Al2As2InN (space group P3m1, #156), (11-20) facet, 5.8 Å slab by DFT (LDA) → CBM depth below vacuum 4.77 eV
CdS2SeZn2 (space group R3m, #160), (11-20) facet, 3.9 Å slab by MVS → CBM depth below vacuum 3.03 eV